DFT results

crystal & case & method & remark & result \\
\hline
S adatom on freestanding monolayer 2H-WS2 under 4% biaxial tensile strain & - & r2SCAN+rVV10 & - & most stable charge with Fermi level in mid gap 0.00 e \\
amorphous SiO2 film surface with an areal OH density of 4.1/nm² & reaction O-H* + HfCp2Cl2 → O-Hf(C5H5)2Cl* + HCl (HfCp2Cl2 = dichlorobis(cyclopentadienyl)hafnium) at a full inhibitor layer of acetic acid (bound by AcOH + OH* → C2H3O2* + H2O; 3.4 per nm²), less one molecule per cell,, slab cell with a surface area of 1.45 nm² & HSE06-D3(BJ)//r2SCAN+rVV10 & not checked against measurements; an unconfirmed saddle; one patch of a glass that a learned potential made; the slab has a lower form & transition-state energy (relative to the separated reactants) 0.06 eV; activation barrier (from the adsorbed state) 1.14 eV; shift of the transition-state energy by the inhibitor (inhibited less uninhibited surface, each at its best site) 0.52 eV \\